| Compound | Symmetry | System | Functional | Remark | Result |
|---|---|---|---|---|---|
| YV2Al20 (110) | Fd-3m, No. 227 | 0.5 Al (out of 5 Al) termination above YVAl5, 5 Al and 2 Al | DFT (r2SCAN) | - | work function 4.21 eV |
| Sr(NO3)2 | Pa-3 | Li on Sr's site, in equilibrium with the phases into which the crystal would decompose | r2SCAN with HSE06 band edges | further charges may be stable | ΔHf (EF = E_VBM + Eg/2) 2.45 eV |
| GaSb3Se6 | Cmc21 | - | r2SCAN+rVV10 | - | layer exfoliation energy 22.2 meV Å⁻²; exfoliation energy E_exf 89 meV per atom; interlayer binding energy without relaxation of the isolated layer 26.8 meV Å⁻²; exfoliation energy for a more favorable stacking order 22.9 meV Å⁻² |
| ZnSnSbAs | Cc | - | r2SCAN+rVV10 with HSE06 band edges | - | p-type Fermi-level pinning energy relative to the valence band maximum -0.42 eV; depth of the n-type pinning level below EC -0.09 eV |